Computed values

With one-shot HSE06 on r2SCAN+rVV10 orbitals and geometries, we obtain for a free-standing (100) film of 6 cation layers cut from brookite (Pbca) TiO2 (indexed on a 9.2 × 5.4 × 5.1 Å cell, with 1 × (3 O replaced by 2 N) on each face per 28 Å² cell) (remark: not checked against measurements; these methods wrongly put other TiO2 phases below rutile) an energy relative to the bulk rutile (P42/mnm) phase and free NH3 and H2O at 0 K of 981.3 meV per cation and an energy of the parent bulk crystal relative to bulk rutile (P42/mnm) of -42.7 meV per cation.
Calculations on Al substitution for Si at the (103)[010] symmetric tilt GB in C11b-type WSi₂ (Γ = 1/1.00 atoms/nm²) with DFT (r2SCAN) (remark: not checked against measurements) yield a ΔE_seg for the lowest-energy segregation site, bulk WSi₂ substitutional reference (negative = attractive) of -0.42 eV.
Calculations on a surface Al atom (bonded to 5 O, and to F of the adsorbate; 1.9 Å below the adsorbate-free surface's top heavy atom) beside intact adsorbed HfF4 on amorphous Al2O3 with 7.2 OH per nm² (coverage 0.90 per nm²) with PBEsol ΔSCF on r2SCAN+rVV10 geometries (remark: its lab check passed, but had no case like this; one small patch, and a learned potential made the glass; the surface is metastable, as it has a lower form; a bond of the surface opens) yield an Al 2p3/2 chemical shift referenced to the substrate's own Al 2p3/2 line of 0.61 eV.
Calculations on the etch step (*O)3Si(NH2) + HF(g) + NH3(g) → (*O)2SiF(NH2) + *OH + NH3(g) (HF breaking the Si-O back bond, with NH3 as the proton's relay) on α-cristobalite SiO2(101) with 4.9 NH2 per nm² (1.63 nm² supercell) with HSE06-D3(BJ)//r2SCAN+rVV10 (remark: the surface is metastable, as it has a lower form) yield a calculated thin-slab bandgap (before the etch step, surface states included) of 6.05 eV, a position of the slab's highest filled level prior to reaction, with the vacuum level set to zero of -6.70 eV, a slab LUMO energy vs. vacuum before the reaction step of -0.64 eV, a calculated HOMO–LUMO gap of the thin slab after the step (including surface states, any gaseous product removed) of 5.94 eV, an E_HOMO − E_vac of the slab (after the step, any gaseous product desorbed) of -6.70 eV and an E_LUMO − E_vac of the slab (after the step, any gaseous product desorbed) of -0.75 eV.
Calculations on interstitial hydrogen near the interface between amorphous SiO₂ and amorphous InGaZnO₄ in model 2 (depth of 0.1 Å in amorphous InGaZnO₄ from interface 1, 1 O neighbor(s) in charge state +1, 1 In and 1 Zn neighbor(s) in charge state -1, E_F = E_VBM of a-InGaZnO₄, referenced to molecular H₂) with DFT (r2SCAN) (remark: one site in one model; not checked against measurements) yield a formation energy, charge state +1 of -2.31 eV and a formation energy, charge state -1 of 2.32 eV.
Calculations on a Ru monovacancy (V_{Ru}) in CsCl-type AlRu with DFT (PBEsol) (remark: not checked against measurements) yield an Ω_rel of -1.9 Å³, a rate of change of formation energy with (001) in-plane biaxial tensile strain of 27 meV/% and a strain coefficient of the formation energy for uniaxial stress along [100], tension positive of 9 meV/%.
Calculations on an O atom (bonded to 2 In and 1 Zn at 1.90 to 2.11 Å) in low-density a-InGaZnO₄ model with ρ = 4.75 g·cm⁻³ (defect-free, melt-quenched sample 1) with DFT (r2SCAN) (remark: such values missed their lab check; a learned potential made the glass) yield a nuclear quadrupole coupling constant C_Q of ¹⁷O of 5.36 MHz and an electric field gradient asymmetry parameter of 0.56.
Calculations on a C-on-Mo substitution (C_{Mo}) in 2H-MoS₂ with r2SCAN+rVV10 (remark: the spin is unsure) yield an unpaired electron number in the q = -1 state of 1, an unpaired electron number in the q = -2 state of 0.0 and a μ_C in the PAW sphere at defect charge state q = -1 of 0.01 Bohr magnetons.
With r2SCAN+rVV10, we obtain for a (111) slab in vacuum with 5 cation layers cut from bulk rhombohedral HfO₂ (space group R3) (indexed on a 5.1 × 5.1 × 5.1 Å cell, in-plane lattice relaxed, with areas as cut, bare, faces named by its polarization as cut) (remark: not checked against measurements) an E_rel of the parent crystal (reference: bulk monoclinic P21/c) of 189.1 meV per cation.
With hybrid DFT (HSE06), we obtain for interstitial Na in zinc-blende BP (F-43m) (charge +1) a Na-B bond length (4 nearest B atoms) of 2.08 angstrom, a Na–B stretching force constant for the 4 nearest B neighbors of 8.2 eV/Å², a Na-P bond length (6 nearest P atoms) of 2.37 angstrom and a Na–P stretching force constant for the 6 nearest P neighbors of 7.0 eV/Å².
With RPBE//r2SCAN+rVV10, we obtain for the reaction O-H* + Hf(NMe2)4 → O-Hf(NMe2)3* + HNMe2 (first ligand exchange) on Ge(100) (2×1) dimer surface, one OH and one H per dimer, OH on the same-side atom of successive dimers (surface cell area 1.28 nm²) (remark: r2SCAN+rVV10 missed its lab check on barriers; no saddle was found; the barrier from the intact adsorbed state is unknown) a max(E_j − E_i) over all states i and later states j of the reaction path, including the desorbed state of 0.08 eV.
Calculations on the gas-phase reaction V(OiPr)4 → V(OH)(OiPr)3 + propene with transition-state theory on ωB97M-V//PBE0-D3(BJ) (remark: not checked against measurements) yield a log10 k_uni (s⁻¹) in the high-pressure limit at 200 °C of -13.5, a log10 k_uni (s⁻¹) in the high-pressure limit at 300 °C of -8.6 and a log10 k_uni (s⁻¹) in the high-pressure limit at 400 °C of -5.2.
Calculations on the SiF₂N(CH₃)₂* → N(CH₃)₂* + SiF₂* step on the Ni-terminated (100) facet of δ-Ni₂Si, indexed with b < a < c with harmonic transition-state theory on RPBE//rev-vdW-DF2 (remark: a lower minimum than the products' lies just after the saddle) yield a log10 of the backward rate constant in site⁻¹ s⁻¹ at 300 °C and unit coverages of 9.2.
Calculations on a Ga-on-Hf substitution (Ga_{Hf}) in HfO₄Zr (Pc) (polar orthorhombic phase, Hf and Zr in alternate (001) planes, charge -2, spin 1/2, about C1 symmetry, nucleus: O with 1 Ga at 1.96 Å, 1 Hf at 2.07 Å and 1 Zr at 2.09 Å, 1.96 Å from the atom with the most spin) with DD-PBE0 on HSE06 geometries (remark: this charge is never the stable one; the sign means little, as η is near 1) yield a ¹⁷O C_Q of -2.46 MHz.
With DFT (r2SCAN), we obtain for germanium-doped InAs (F-43m) with a dopant concentration of 6.6×10²⁰ atoms/cm³ (3.7% of the indium replaced) (periodic dopant array, charge state q = 0, cell fixed to the undoped r2SCAN+rVV10 lattice, no SOC) (remark: the same calculation in HSE06 missed its lab check) a ΔE_BM (pristine host, rigid-band model, equal electron density) of 1.449 eV, a Drude effective mass of the dopant-free host with as many conduction electrons, modelled with rigid bands of 0.239 m_e and a rigid-band unscreened plasma energy of the pristine host at equal electron density of 1.95 eV.
Calculations on gaseous GeMe4 (name: tetramethylgermane) with ωB97X-D3(BJ) yield a Ge Hirshfeld charge of 0.40 e and a sum of Hirshfeld atomic charges within each CH3 ligand of -0.10 e.
With PBE0-D3(BJ)//ωB97X-D3(BJ), we obtain for the gas-phase dissociative ionization e⁻ + Zr(NMe2) → Zr + NMe2⁺ + 2 e⁻ (remark: not checked against measurements; a ground state's spin is unsure; an atom's spin-orbit lowering may be too small; the ion is taken intact, though it has a lower isomer) a thermodynamic threshold (T = 0 K) of 12.19 eV.
With ωB97M-V//r2SCAN+rVV10, we obtain for the reaction Hf(C2H5)* + F* + C2H6(g) → Hf(C2H5)2* + HF(g) at a top Hf atom (originally bonded to 6 F) on amorphous HfF₄ (surface unit cell of 1.39 nm²) (remark: not checked against measurements; one site of one small amorphous model) a ligand uptake energy (negative = exothermic) of 2.31 eV.
Calculations on tricarbonyl(2,3-dimethylbutadiene)ruthenium adsorbed on a full inhibitor layer of butanal (bound by butanal → C4H7O* + ½ H2; 3.8 per nm²), less one molecule per cell, on bare Ru(0001) (1.57 nm² cell, gas at 10 Pa) with transition-state theory on r2SCAN+rVV10 (remark: not checked against measurements; it binds more strongly between the inhibitors; with estimated vibrations) yield a log10(θ) at adsorption-desorption equilibrium for the intact molecule, 250 °C, reactions ignored of -4.3.
With hybrid DFT (HSE06), we obtain for a Br-on-O substitution (Br_{O}) in distorted-rutile NbO₂ (I4₁/a) (16f Wyckoff site, 3 Nb neighbours, mean distance 2.04 Å) (remark: a lower state may be missing; a further charge may be stable; this method missed its lab check) a highest stable charge state of 1 e and a lowest stable charge state of 0.00 e.
Calculations on gaseous SiF3(Me-amd)⁻ (doublet, anion of: (N,N'-dimethylacetamidinato)trifluorosilane) with ωB97X-D3(BJ) (remark: the ion is at best metastable) yield a Hirshfeld spin population on the N,N'-dimethylacetamidinato ligand of 0.94.
Calculations on NO adlayer/C49-TiSi₂(021) (Si-terminated, a < c < b) (1.36 nm² surface supercell) with RPBE//rev-vdW-DF2 (remark: not checked against measurements; the surface itself rearranges; at best metastable in rev-vdW-DF2) yield a ΔE_ads per adsorbate (mean, 0.7 nm^-2, negative = exothermic) of -1.73 eV, a ΔE_ads per adsorbate (mean, 7.4 nm^-2, negative = exothermic) of -1.61 eV and a ΔE_ads per adsorbate (mean, 8.8 nm^-2, negative = exothermic) of -1.46 eV.
Calculations on one CO molecule in non-crystalline SiC hydrogenated to 42 at.% H (cell formula Si₄₀C₄₄H₆₀) (diffusion bottleneck in a single cell, its center 1.23 Å from the closest atom of the guest-free glass, closest contact d(C–H) = 1.87 Å) with r2SCAN+rVV10 (remark: not checked against measurements; the glass is a bond-switching model; for the intact gas, which may also react with the glass) yield an activation energy of permeability (peak of the lowest-barrier path across the glass, gas-phase reference) of 0.86 eV, a diffusion barrier (highest point on the lowest-barrier path through the glass, relative to the lowest-energy site) of 1.10 eV and a ZPE correction to the permeation barrier of 0.05 eV.
Calculations on a Ni-on-Al substitution (Ni_{Al}) in wurtzite AlN (most favourable atomic arrangement for each defect charge) with hybrid DFT (HSE06) (remark: not checked against measurements) yield a P_min (q = -2, E_F at VBM), lowest principal value of the elastic dipole tensor P_ij (P > 0 for expansion) of -4.2 eV, an intermediate principal value of the force dipole tensor (elastic dipole, positive for dilation of the crystal) in the -2 charge state, E_F at the valence band top of 15.1 eV and a P_max(q = -2, E_F = E_VBM), largest eigenvalue of the elastic dipole tensor (positive = expansion) of 15.1 eV.
Calculations on the reaction Cl* + H* → HCl(g) (recombinative desorption) with one atom from each of two neighbouring top atoms that aren't dimerised (GeH-Cl and GeH-H) on otherwise H-covered Si(001)-2×1 (2.36 nm² cell) with rev-vdW-DF2//r2SCAN+rVV10 (remark: r2SCAN+rVV10 missed its lab check on barriers; a higher saddle may lie on the way; a lower path may exist; the surface rearranged as it relaxed) yield an activation energy E_a of 1.54 eV and an E_a,rev (from adsorbed products) of 1.25 eV.
With RPBE//rev-vdW-DF2, we obtain for the reaction NbH2(Cp)* → NbH2* + (Cp)* on Si-terminated NbSi2(10-12) (remark: this method puts whole depositions too far uphill; the surface itself rearranges) an energy of reaction with all species adsorbed separately of 1.97 eV.
With optB88-vdW//rev-vdW-DF2, we obtain for PF₃/Co(0001) (0.85 nm² surface supercell) (remark: not checked against measurements) a ΔE_ads per adsorbate (mean, 1.2 nm^-2, negative = exothermic) of -1.48 eV, a ΔE_ads per adsorbate (mean, 2.4 nm^-2, negative = exothermic) of -1.51 eV, a ΔE_ads per adsorbate (mean, 3.5 nm^-2, negative = exothermic) of -1.54 eV, a ΔE_ads per adsorbate (mean, 4.7 nm^-2, negative = exothermic) of -1.57 eV and a ΔE_ads per adsorbate (mean, 5.9 nm^-2, negative = exothermic) of -1.10 eV.
Calculations on Ge substituting for one Al atom in the top layer of Al/Ir-terminated IrAl(110) with rev-vdW-DF2 (remark: this method missed its lab check on pure metals) yield a substitutional energy of Ge at the Al site (μ_Ge and μ_Al from the pure solids) of 0.62 eV and a ΔE_seg (this site minus the equivalent site at 4.4 Å depth) of -1.49 eV.
With r2SCAN+rVV10, we obtain for the reaction Ru(dmbd)(CO)3 → Ru(dmbd)(CO)2* + CO (Ru(dmbd)(CO)3 = tricarbonyl(2,3-dimethylbutadiene)ruthenium) at a full inhibitor layer of acetic acid (bound by AcOH + NH2* → C2H3O2* + NH3; 4.3 per nm²) on amorphous Si₃N₄ with 4.3 NH₂ and 4.3 NH per 100 Å² of surface (1.16 nm² surface unit cell) (remark: not checked against measurements; a spectator ligand has slipped on or left its metal; its edge-sharing tetrahedra may be unusually reactive; one patch of a glass that a learned potential made; the slab has a lower form) a transition-state energy relative to the separated reactants of 2.01 eV, a transition-state energy relative to the adsorbed state of 2.74 eV, a shift of the transition-state energy by the inhibitor, inhibited less uninhibited surface, each at its best site of 1.01 eV and an energy of the adsorbed products relative to the separated reactants of 1.90 eV.
Calculations on a single Ir atom adsorbed on clean GaN(101̄0) with transition-state theory on HSE06//r2SCAN+rVV10 with r2SCAN+rVV10's prefactor (remark: the same calculation in r2SCAN+rVV10 missed its lab check on barriers; assumes that the spin changes freely along the path) yield a single-path hopping rate in the most favourable direction at 25 °C of 0.17 s⁻¹, a single-path hopping rate in the most favourable direction at 100 °C of 86 s⁻¹, a single-path hopping rate in the most favourable direction at 250 °C of 100000 s⁻¹ and a single-path hopping rate in the most favourable direction at 400 °C of 5.1e+06 s⁻¹.
With DFT (r2SCAN), we obtain for 3C-SiC (F-43m) with B on 6.25% of the C sites (3.0×10²¹ cm⁻³) (periodic array of neutral dopants, at the undoped r2SCAN lattice, no spin-orbit coupling) (remark: the same calculation in HSE06 missed its lab check) a conductivity effective mass of the undoped host with the same number of holes in the rigid-band model of 0.734 m_e and an unscreened ħω_p (undoped host, rigid bands, same hole concentration) of 2.38 eV.
With r2SCAN+rVV10, we obtain for wurtzite AlN with Y on 8.33% of the cation sites, with the dopants confined to every second basal plane (stress-free, Al44Y4N48 cell) a basal-plane static dielectric constant at fixed strain of 8.52 and a κ_33 (static, fixed strain) of 9.92.